Q: What does PBEsol on r²SCAN geometries give for Be on Ta's site in Ta4N3 [I4/mmm] (vacancy-ordered rock-salt structure, the lowest of the inequivalent sites) (remark: not checked against measurements)?
A: The solution energy (against bulk Be and bulk Ta) is 1.51 eV.

Q: What does ωB97M-V//ωB97X-D3(BJ) give for the homogeneous gas-phase protolytic reaction between NbHF$_4$ and H$_2$ producing NbH$_2$F$_3$ and HF (remark: this method missed its lab check on transition metals' reaction enthalpies)?
A: The reaction enthalpy at 298 K is 161.5 kJ/mol, the Gibbs energy of reaction at 100 °C and 1 bar is 152.9 kJ/mol, the Gibbs energy of reaction at 200 °C and 1 bar is 150.9 kJ/mol, the Gibbs energy of reaction at 300 °C and 1 bar is 149.1 kJ/mol and the Gibbs energy of reaction at 400 °C and 1 bar is 147.4 kJ/mol.

Task: estimate the PBEsol ΔSCF on r²SCAN+rVV10 geometries result for a Zn atom (bonded to 3 Rh of the surface) of the adsorbed product of the step ZnEt* → Zn* + Et* (earlier: ZnEt2 dissociates at its bond to Et) on clean Rh(111) surface (adsorbate coverage of 1.01 per nm²) (remark: its lab check passed, but had no case like this; its calibration, in a metal, may not carry over; the product may have lower forms).
Answer: core-level Zn 2p3/2 binding energy (from the Fermi level, calibrated to one measured line) 1021.05 eV

Q: What does G0W0@ωB97X-D3(BJ)//ωB97X-D3(BJ) give for gaseous ScCp2Br (name: bromobis(cyclopentadienyl)scandium) (remark: not checked against measurements)?
A: The binding energy of occupied level 13 (counted from the highest, with levels of like energy grouped) is 22.5 eV, the binding energy of occupied level 14 (counted from the highest, with levels of like energy grouped) is 22.5 eV, the binding energy of occupied level 15 (counted from the highest, with levels of like energy grouped) is 22.7 eV, the binding energy of occupied level 16 (counted from the highest, with levels of like energy grouped) is 27.1 eV and the binding energy of occupied level 17 (counted from the highest, with levels of like energy grouped) is 38.2 eV.

Task: estimate the r2SCAN result for Cl replacing Co at the coincident-site interface formed by Si-terminated CoSi$_2$(111) and Si-terminated 3C-SiC(111) (1.10 nm² of interface per solute atom, surface cell ratio 9:13, relative rotation 13.9°, residual SiC strain 1.5% / 1.5%) (remark: not checked against measurements; an idealized interface, with no sites tried inside the SiC; a lower, rearranged form isn't counted).
Answer: segregation energy from a substitutional site in bulk CoSi2 (negative if bound) (most stable site) -0.68 eV

Task: estimate the ωB97X-D3(BJ) result for the pre-reactive complex for gas-phase ligand exchange between Sc(C$_2$H$_5$)Cl$_2$ and Zn(C$_2$H$_5$)$_2$ to form Sc(C$_2$H$_5$)$_2$Cl and Zn(C$_2$H$_5$)Cl (spin singlet).
Answer: Zn-Cl distance (bond that the reaction forms) 2.72 Å and Zn-Cl Mayer bond order (bond that the reaction forms) 0.17

Q: What does ωB97X-D3(BJ) give for the gas-phase ligand exchange Pt(CH3)3Cp + AlCl3 → Pt(CH3)3Cl + AlCpCl2?
A: The Pt-Cl distance (new bond in the first product) is 2.33 Å, the Pt-Cl Mayer bond order (new bond in the first product) is 0.75, the Hirshfeld charge on the Pt in the first product is 0.52 e, the Al-C distance (new bond in the second product) is 2.19 Å, the Al-C Mayer bond order (new bond in the second product) is 2.18 and the Hirshfeld charge on the Al in the second product is 0.46 e.

Q: What does r2SCAN give for tin substituted for silicon at the (131) twin boundary in C54-structured TiSi$_2$ (one solute atom per 0.73 nm², substituted for Si lying 3.3 Å from the boundary plane, a and c taken as the shortest and longest axes) (remark: not checked against measurements)?
A: The segregation energy from a substitutional site in bulk TiSi2 (negative if bound) is 0.01 eV.